crystal	symmetry	theory	result
YTaPt6	P4/mmm	r²SCAN	EFG Vzz (Y) 1.48 ×10²¹ V/m²; EFG asymmetry parameter η at the Y site 0.00; EFG Vzz (Ta) -3.87 ×10²¹ V/m²; EFG asymmetry parameter η at the Ta site 0.00; abs(CQ) for Ta 297 MHz; highest-frequency Ta NQR line 63.6 MHz
Ag2Ni2PtO6	C2/m	r²SCAN+U	net magnetization 0.18 μB per atom
Ag2 F6 Zr1	P21/c, No. 14	r²SCAN	effective mass of conduction electrons along a direction inclined 6° to the reciprocal lattice vector a* 0.58 mₑ; me*[010] 0.63 mₑ; effective electron mass at 6° to the c direction 0.66 mₑ
Sc5 Sn6 Zr5	Amm2, No. 38	r²SCAN	mean atoms-in-molecules (AIM) charge on Sc 1.37 e; mean atoms-in-molecules (AIM) charge on Zr 1.00 e; mean atoms-in-molecules (AIM) charge on Sn -1.98 e
Ti2ZnGa3	Cmmm	r²SCAN	Ga 4p electron count per atom (filled states) 2.5; gallium 4p band centre (filled states only, Fermi level at zero) -3.64 eV
Bi2 Ca1 Cu2 O4 Se2	I4/mmm, No. 139	r²SCAN+rVV10	EFG Vzz (O) -8.21 ×10²¹ V/m²; EFG asymmetry parameter η at the O site 0.97; abs(CQ) for O 5.08 MHz; highest-frequency O NQR line 1.35 MHz; EFG Vzz (Se) -11.8 ×10²¹ V/m²; EFG asymmetry parameter η at the Se site 0.00
Cr3 O8 Rb1	C2/m, No. 12	r²SCAN+U shifted to the HSE06 gap	long-wavelength limit of the optical refractive index n∞ 2.07; optical dielectric constant 4.29; 589 nm refractive index 2.19; birefringence in the long-wavelength limit 0.050; birefringence at 589 nm 0.091; Abbe coefficient 11
TlCaAsCl6	P312	r²SCAN+rVV10	electron effective mass for density of states calculations 6.6 mₑ; NC (300 K) 4.3e+20 cm⁻³; gap to the next-higher conduction band 0.00 eV; hole mass 1.2 mₑ; hole density-of-states effective mass 1.2 mₑ; effective density of states in the valence band at 300 K 3.2e+19 cm⁻³
Cu1 F6 Pd2	C2/c, No. 15	r²SCAN+rVV10	E_hull 163 meV/atom; crystal binding energy relative to isolated atoms 3.45 eV atom⁻¹; mass density 5.37 g/cm^3
Cl2 F4 Se1 Tl2	I4/mmm, No. 139	r²SCAN+SOC	VB spin splitting 0.00 meV; valence-band linear Rashba/Dresselhaus spin-splitting coefficient 0.00 eV Å; energy separation of the spin-split conduction bands 0.00 meV; k-linear conduction-band spin-splitting coefficient 0.00 eV Å
D019 WIr3	-	r²SCAN	σ_abs/V for a small spherical nanoparticle in water at λ = 400–700 nm 6.2 μm²/μm³; σ_abs/V for a small spherical nanoparticle in water at λ = 700–1350 nm 3.6 μm²/μm³
Al3 O20 P6 Rb1	C2221, No. 20	r²SCAN	effective hole mass parallel to a 2.8 mₑ